According to SevenNet-0 (machine-learned potential), a neutral Ge-on-Ni antisite defect (site 4 of 5) in tetragonal VNi14Ge (P4/mmm, No. 123) (32-atom cell, chemical potentials of the pure elements) has a defect formation enthalpy ΔH_f of 0.21 eV.
At the r2SCAN meta-GGA level, tetragonal Cu4Zn5 (I4/mmm, No. 139) shows a ΔH_f of -0.08 eV atom⁻¹.
At the DFT (PBEsol) level, the (0001) surface of Co2Si3 (P-3m1) (4.6 Å film) (remark: doubtful: a missing or small moment may come from starting with too little spin, or none) shows an electronic density of states near the Fermi level (within about 0.2 eV) of 0.696 states/eV per atom.
According to r2SCAN+D3(BJ), orthorhombic TiPdSi (001) (Pnma, No. 62) (11.0-Å-thick slab) has an E_vac − E_F of 3.94 eV.
At the HLE17 level, trigonal InSiS3 (P-31m, No. 162) shows an electron effective mass m* of 0.30 m_0.
At the DFT (PBEsol) level, trigonal ZrCoZn (P31m, No. 157) shows an electronic density of states near the Fermi level (within about 0.4 eV) of 0.851 states/eV per atom.
According to optB88-vdW, tetragonal Rb2MgMnF6 (P4/mmm, No. 123) (remark: not the ground state) has a maximum local spin moment of 4.595 Bohr magnetons.
At the optB88-vdW level, tetragonal Hf5Rh4Cu (110) (P4/mmm, No. 123) (9.2-Å-thick slab) shows an electronic density of states near the Fermi level (within about 0.2 eV) of 0.699 states/eV per atom.
According to DFT (PBEsol), a neutral vacant Sr site in tetragonal strontium orthogermanate (I4/mmm, No. 139) (35 atoms/cell) has an average outward movement of the atoms coordinating the defect site of 0.114 angstrom and a max. displacement of host atoms of 0.158 angstrom.
According to DFT (PBEsol), a neutral La-on-Mg antisite in Mg2LaCo9 (C2/m) (36-atom cell, from the pure elements) has a defect formation enthalpy ΔH_f of -0.01 eV.
At the HSE06 hybrid DFT level, a neutral vacant Mg site in rhombohedral SrMg2ScAu4 (R-3m, No. 166) (32-atom cell, chemical potentials of the pure elements) (remark: doubtful: it includes the strain energy of another functional's geometry) shows a defect formation enthalpy ΔH_f of 1.64 eV.
According to HSE06+D3(BJ), Te-site Sb in trigonal ordered Hf0.5Ti0.5Se1.5Te0.5 (P3m1, No. 156) (1 out of 4) (remark: doubtful: it includes the strain energy of another functional's geometry) has a substitution energy of 1.34 eV.
At the DFT-LDA level, Al-site Cd in tetragonal Mg2AgAlTe4 (I-42m, No. 121) (1 out of 5) shows a calculated largest E_g near the Fermi energy of 1.479 eV and a calculated E_gap (HOMO-LUMO) of 0.000 eV.
According to r2SCAN+SOC, orthorhombic Pd4BiAs3 (010) (Imm2, No. 44) (6.0-Å-thick slab) has an electronic density of states near the Fermi level (within about 0.2 eV) of 0.603 states/eV per atom.
According to HISS, N-site C (site 3 of 8) in rhombohedral ordered Hf0.125Zr0.25Ti0.625N (R3m, No. 160) (12.5% C doping) has an electronic density of states near the Fermi level (within about 0.4 eV) of 0.274 states/eV per atom.
At the PET-MAD-S 1.6+D3(BJ) (machine-learned potential) level, monoclinic ordered WSTe0.75Se0.25 (Cm, No. 8) shows a volume of 20.9 Å^3/atom.